Calculated properties

We ran r2SCAN+rVV10 on BiZr$_{4}$Te$_{3}$ [#187] and found that its weighted surface energy of the Wulff shape is 1.24 J/m2, its surface area fraction of the dominant form on the equilibrium crystal shape is 55 %, its flatness of the crystal's equilibrium form is 1, its elongation of the crystal's equilibrium form is 1.15, its sphericity of the equilibrium crystal shape is 0.95 and its formation energy E$_{f}$ of 5 nm NPs is -0.656 eV per atom.
When YCu$_{5}$Si$_{3}$ [#63] is calculated with r2SCAN meta-GGA, the weighted surface energy of the Wulff shape is 1.344 J/m2, the surface area fraction of the dominant form on the equilibrium crystal shape is 19 %, the flatness of the crystal's equilibrium form is 1.05, the elongation of the crystal's equilibrium form is 1.04, the sphericity of the equilibrium crystal shape is 0.96 and the formation energy E$_{f}$ of 5 nm NPs is -0.138 eV per atom.
When LiZn$_{2}$AlSe$_{4}$ [#121] is calculated with r2SCAN meta-GGA, the weighted surface energy of the Wulff shape is 0.50 J/m2, the surface area fraction of the dominant form on the equilibrium crystal shape is 44 %, the flatness of the crystal's equilibrium form is 1, the elongation of the crystal's equilibrium form is 1.04, the sphericity of the equilibrium crystal shape is 0.936 and the formation energy E$_{f}$ of 5 nm NPs is -0.962 eV per atom.
We ran r2SCAN meta-GGA on TaPt$_{2}$ [#63] and found that its weighted surface energy of the Wulff shape is 2.24 J/m2, its surface area fraction of the dominant form on the equilibrium crystal shape is 21 %, its flatness of the crystal's equilibrium form is 1.01, its elongation of the crystal's equilibrium form is 1.17, its sphericity of the equilibrium crystal shape is 0.93 and its formation energy E$_{f}$ of 5 nm NPs is -0.525 eV per atom.